DFT results

Compound; Space group; Case; Theory; Remark; Result
monoclinic Y5ZrSb6; C2/m; (010) slab, 6.4 Å film; r²SCAN+SOC; -; density of states N(E) averaged over approximately E_F ± 0.2 eV 0.585 states/eV per atom
tetragonal ordered Mg0.8Zn0.2In; P4/mmm; -; HISS; -; density of states N(E) averaged over approximately E_F ± 0.2 eV 0.302 states/eV per atom
tetragonal CaLaCo4Ge4; P4/mmm; (101) slab, 14.8 Å film; r²SCAN-L; -; density of states N(E) averaged over approximately E_F ± 0.2 eV 0.604 states/eV per atom
tetragonal InSn2Se4; I-42d; (110) slab, 3.5 Å film; DFT (PBEsol); -; density of states N(E) averaged over approximately E_F ± 0.2 eV 0.348 states/eV per atom
trigonal Pd2Ni2AgIn5; P3m1; (11-20) slab, 6.6 Å film; DFT (PBEsol); doubtful; density of states N(E) averaged over approximately E_F ± 0.2 eV 0.592 states/eV per atom
orthorhombic Ca3Zn; Pnma; (100) slab, 11.8 Å film; HSE06 hybrid DFT; -; density of states N(E) averaged over approximately E_F ± 0.2 eV 0.823 states/eV per atom
tetragonal nickel monoselenide; P42/mnm; (001) slab, 10.7 Å film; r2SCAN meta-GGA; -; density of states N(E) averaged over approximately E_F ± 0.2 eV 0.781 states/eV per atom
CaMgAgGa; F-43m; (110) surface, 12.2 Å film; DFT-LDA; -; density of states N(E) averaged over approximately E_F ± 0.2 eV 0.509 states/eV per atom
tetragonal Fe6Co2N; I4/mmm; (101) slab, 8.2 Å film; HSE06 hybrid DFT; -; "density of states N(E) averaged over approximately E_F ± 0.2 eV 0.172 states/eV per atom; spin polarization P close to the Fermi level -3.18 %; maximum atom-resolved spin moment 3.221 μB"
orthorhombic Sr3Bi2O; Cmcm; (110) slab, 3.8 Å film; HSE06 hybrid DFT; -; density of states N(E) averaged over approximately E_F ± 0.2 eV 1.000 states/eV per atom
rhombohedral RhPtCu2; R3m; (11-20) slab, 4.0 Å film; SOGGA; -; density of states N(E) averaged over approximately E_F ± 0.2 eV 1.427 states/eV per atom
hexagonal Mg2RhAl3; P63/mmc; (10-10) slab, 4.5 Å film; DFT (PBEsol); -; density of states N(E) averaged over approximately E_F ± 0.2 eV 0.621 states/eV per atom
InAu3Sn; Pmmn; (100) surface, 11.1 Å film; GAM; doubtful; density of states N(E) averaged over approximately E_F ± 0.2 eV 0.464 states/eV per atom
monoclinic KAgInCl6; C2; (100) slab, 3.5 Å film; DFT-LDA; -; density of states N(E) averaged over approximately E_F ± 0.2 eV 0.210 states/eV per atom
tetragonal Nb4VIr5; P4/mmm; -; r2SCAN meta-GGA; -; density of states N(E) averaged over approximately E_F ± 0.2 eV 0.859 states/eV per atom
tetragonal Ta2Ru; P4/mmm; (101) slab, 12.1 Å film; TASK; -; density of states N(E) averaged over approximately E_F ± 0.2 eV 0.718 states/eV per atom